Computed values

Compound; Symmetry; System; Theory; Remark; Result
Al8 Fe4 La1; I4/mmm; magnetic ordering: ferromagnetic; LDA; doubtful: it includes the strain energy of another functional's geometry; ΔHf -0.41 eV per atom
Al4 Ir1 Rh3; P4/mmm; -; MS2; -; V/N 13.2 Å³/atom
Al1 B2 Ga5 N8; P3m1; P = 12 GPa; HSE06; -; calculated electronic band gap 4.30 eV
B1 C1 Co2 Rh2 Y4; I4/mmm; -1% uniaxial deformation along [001]; HSE06; doubtful; "E_strain 1.651 meV/atom; tension-positive uniaxial stress -3.005 GPa"
Pb1 Te2 Zn1; P4/mmm; -; PBEsol; -; "ρ 7.691 g/cm³; average nearest-neighbor distance 3.049 Å; unit cell dimension a 4.323 Å; lattice constant c 6.097 Å; ⟨dNN⟩ (Zn site, 6-fold coordination) 3.054 Å"
C10H16N2O3Te4; C2/c; -; SCAN+rVV10; -; CBM effective mass 3.72 m_0
Cr5 Ta3; P4/mmm; at the lattice parameters of V3Cr5; BEEF-vdW; -; calculated electronic band gap 0.00 eV
Au1 Ga2 Pd1 Zr2; P3m1; ordered, space group P3m1, 50% unlike pairs; PET-OMAD-S (machine-learned potential); doubtful: the cell's symmetry or starting geometry may have kept it from a lower structure; energy measured from that of the P-3m1 ordering with an unlike-pair fraction of 25% 8.874 meV/atom
CBr4; C2/c; -; HSE06+D3; -; V/N 33.7 Å³/atom
Au1 La2 Li1 O2 S2; P-4m2; -; SevenNet-l3i5 (machine-learned potential); -; ΔHf -2.15 eV per atom
Al3 As4 Ga2 P1; Imm2; at the lattice parameters of In2Al3PAs4; HSE06; -; calculated electronic band gap 1.63 eV
Cu2 Se1 Sn1 Te3 Zn1; Ama2; -; HSE06; doubtful; calculated minimum direct band gap 0.434 eV
BaYFe4O7; I-4; -; PBEsol; -; "DOS within ~0.4 eV of EF 0.548 states/eV per atom; spin polarization P close to the Fermi level -92.45 %; largest on-site spin moment 3.608 μ_B"
Fe1 Ir1 Ni1 V1; Pmmm; -; PBEsol; doubtful; "DOS within ~0.2 eV of EF 0.606 states/eV per atom; Fermi velocity averaged over the Fermi surface 3.257 10⁵ m/s; spin polarization P close to the Fermi level -41.87 %; largest on-site spin moment 2.064 μ_B"
Nb8AlCr3Mo4; Pm-3m; -; r²SCAN; -; V/N 16.0 Å³/atom
distorted 1T-NbTe2; -; biaxially strained by -1% in the (100) plane; PBEsol; -; "DOS within ~0.2 eV of EF 0.416 states/eV per atom; E_strain 1.590 meV/atom; average in-plane stress (σxx + σyy)/2 (tensile > 0) -0.834 GPa"